formula & space group & method & mean atomic volume [Å³ per atom] \\
\hline
KAlSTe & #24 & DFT-r2SCAN & 31 \\
Au2CuAg3In8 & P1 & MACE-MPA-0 (machine-learned potential) & 23 \\
Ta6OsRu & C2/m & DFT-PBEsol & 16 \\
Bi2SnO5 & #36 & DFT-PBEsol & 16 \\
Sr2AuP & #160 & r2SCAN+rVV10 & 31 \\
Li2CdSiTe4 & #121 & rMS-RPBEl & 32 \\
Pb3S2I2 & #12 & r2SCAN+SOC & 36 \\
lithium hexafluorophosphate & #225 & DFT-PBEsol & 12 \\
Pb2MgCdSn2Se6 & #5 & DFT (LDA) & 25 \\
Mg4Zr4Pd3Pt5 & Cm & BEEF-vdW & 18 \\
In5AlP6 & R3 & DFT-HSE06 & 25 \\
Zr2Ta2Rh & I4/mmm & DFT-PBEsol & 18 \\